First-principles data

crystal & space group & system & theory & remark & result \\
\hline
4H-silicon carbide & P6$_{3}$mc & complex formed by magnesium substituting for silicon and a carbon-site vacancy, C at the h site, Si at the k site, total moment 1 μB for q = -1 and 0 μB for q = -2, metastable geometry for q = -1 & r2SCAN + one-dimensional multiphonon theory with HSE06 coupling & such values missed their lab check badly, and real capture can be far faster & direct multiphonon capture cross-section at 300 K (electron capture at charge -1) 4.6e-17 cm² \\
α-quartz silicon dioxide & - & complex formed by a hydrogen interstitial defect and a native oxygen interstitial, N↑ − N↓ equivalent to 1 μB at q = 0 and 0 μB at q = -1, higher-lying local minimum at q = -1 & HSE06 + one-dimensional multiphonon theory & depends on where the coupling is taken; such values missed their lab check badly, and real capture can be far faster & direct multiphonon capture cross-section at 300 K (electron capture at charge 0) 4.3e-23 cm²; direct multiphonon capture cross-section at 150 K (electron capture at charge 0) 3.6e-24 cm²; direct multiphonon capture cross-section at 450 K (electron capture at charge 0) 5.1e-22 cm²; direct multiphonon capture coefficient at 300 K (electron capture at charge 0) 7.2e-16 cm³/s; activation energy of the capture cross-section near 300 K (electron capture at charge 0) 0.14 eV \\
sinoite (disilicon dinitride oxide) & - & silicon-site vacancy, N↑ − N↓ equivalent to 0 μB at q = 0 and 1 μB at q = -1, higher-lying local minimum at q = -1 & HISS + one-dimensional multiphonon theory with HSE06 coupling & one charge is never the lowest (negative U); such values missed their lab check badly, and real capture can be far faster & direct multiphonon capture cross-section at 300 K (electron capture at charge 0) 8.2e-24 cm² \\
beta-silicon nitride & - & mercury substituting for silicon, μ$_{tot}$(q = -1) = 1 μB, μ$_{tot}$(q = -2) = 0 μB & DD-r2SCAN + one-dimensional multiphonon theory with HSE06 coupling & from an extrapolated curve; other routes probably dominate; such values missed their lab check badly, and real capture can be far faster & direct multiphonon capture cross-section at 300 K (hole capture at charge -2) 5e-20 cm² \\
c-silicon & - & complex formed by a substitutional antimony dopant and a nitrogen interstitial defect, μ$_{tot}$(q = +1) = 1 μB, μ$_{tot}$(q = 0) = 0 μB & DD-r2SCAN + one-dimensional multiphonon theory with HSE06 coupling & such values missed their lab check badly, and real capture can be far faster & direct multiphonon capture cross-section at 300 K (hole capture at charge 0) 1.5e-15 cm² \\
IGZO & P2/m & nitrogen substituting for oxygen, cation-ordered structure, O site coordinated by 2 Ga + 2 Zn (mean distance 2.03 Å), total magnetic moment 1 μB for q = 0 and 0 μB for q = -1 & r2SCAN + one-dimensional multiphonon theory with HSE06 coupling & such values missed their lab check badly, and real capture can be far faster & direct multiphonon capture cross-section at 300 K (electron capture at charge 0) 1.5e-16 cm² \\
wurtzite GaN & P63mc & N on Ga's site, net spin 1 μB at charge -1 and 2 μB at charge -2 & r2SCAN + one-dimensional multiphonon theory with HSE06 coupling & the spin is unsure; such values missed their lab check badly, and real capture can be far faster & direct multiphonon capture cross-section at 300 K (electron capture at charge -1) 9.5e-20 cm² \\
wurtzite ZnO & P63mc & interstitial N, net spin 2 μB at charge +1 and 1 μB at charge 0 & DD-r2SCAN + one-dimensional multiphonon theory with HSE06 coupling & from an extrapolated curve; other routes probably dominate; such values missed their lab check badly, and real capture can be far faster & direct multiphonon capture cross-section at 300 K (electron capture at charge +1) 2.8e-17 cm² \\
baddeleyite-type hafnium dioxide & - & complex formed by a hydrogen interstitial defect and a nitrogen interstitial defect, N↑ − N↓ equivalent to 1 μB at q = +1 and 0 μB at q = 0, higher-lying local minimum at q = 0 & HSE06 + one-dimensional multiphonon theory & one charge is never the lowest (negative U); other routes probably dominate; such values missed their lab check badly, and real capture can be far faster & direct multiphonon capture cross-section at 300 K (electron capture at charge +1) 1e-21 cm²; direct multiphonon capture cross-section at 150 K (electron capture at charge +1) 6.4e-23 cm²; direct multiphonon capture cross-section at 450 K (electron capture at charge +1) 1.8e-20 cm²; direct multiphonon capture coefficient at 300 K (electron capture at charge +1) 9.8e-15 cm³/s; activation energy of the capture cross-section near 300 K (electron capture at charge +1) 0.16 eV \\
beta-gallia & - & silver substituting for gallium, 6-fold O-coordinated Ga site, mean distance 2.00 Å, total magnetic moment 1 μB for q = -1 and 0 μB for q = -2 & r2SCAN + one-dimensional multiphonon theory with HSE06 coupling & the host also self-traps holes; other routes probably dominate; depends on where the coupling is taken; such values missed their lab check badly, and real capture can be far faster & direct multiphonon capture cross-section at 300 K (hole capture at charge -2) 8.5e-19 cm² \\
baddeleyite (zirconium oxide) & - & rhodium substituting for zirconium, μ$_{tot}$(q = -1) = 0 μB, μ$_{tot}$(q = -2) = 1 μB & DD-r2SCAN + one-dimensional multiphonon theory with HSE06 coupling & one charge is never the lowest (negative U); such values missed their lab check badly, and real capture can be far faster & direct multiphonon capture cross-section at 300 K (electron capture at charge -1) 1.2e-17 cm² \\
α-Al2O3 & R-3c & Ga on Al's site, net spin 1 μB at charge -1 and 0 μB at charge -2 & HSE06 + one-dimensional multiphonon theory & one charge is never the lowest (negative U); such values missed their lab check badly, and real capture can be far faster & direct multiphonon capture cross-section at 300 K (electron capture at charge -1) 1.3e-16 cm²; direct multiphonon capture cross-section at 150 K (electron capture at charge -1) 2.1e-17 cm²; direct multiphonon capture cross-section at 450 K (electron capture at charge -1) 3.2e-16 cm²; direct multiphonon capture coefficient at 300 K (electron capture at charge -1) 2.4e-09 cm³/s; activation energy of the capture cross-section near 300 K (electron capture at charge -1) 0.06 eV \\
HfZrO4 & Pc & Cu on Hf's site, net spin 1 μB at charge -2 and 0 μB at charge -3 & r2SCAN + one-dimensional multiphonon theory with HSE06 coupling & one vibration describes it poorly; the host also self-traps holes; other routes probably dominate; such values missed their lab check badly, and real capture can be far faster & direct multiphonon capture cross-section at 300 K (hole capture at charge -3) 4.4e-20 cm² \\
hafnon (hafnium orthosilicate) & - & phosphorus substituting for silicon, μ$_{tot}$(q = 0) = 1 μB, μ$_{tot}$(q = -1) = 0 μB & HSE06 + one-dimensional multiphonon theory & one charge is never the lowest (negative U); it has rearranged away from the named sites; one vibration describes it poorly; near or past the s-wave limit, so it only shows fast capture; such values missed their lab check badly, and real capture can be far faster & direct multiphonon capture cross-section at 300 K (electron capture at charge 0) 5.6e-13 cm²; direct multiphonon capture cross-section at 150 K (electron capture at charge 0) 8e-13 cm²; direct multiphonon capture cross-section at 450 K (electron capture at charge 0) 4.6e-13 cm²; direct multiphonon capture coefficient at 300 K (electron capture at charge 0) 2.6e-06 cm³/s; activation energy of the capture cross-section near 300 K (electron capture at charge 0) -0.01 eV \\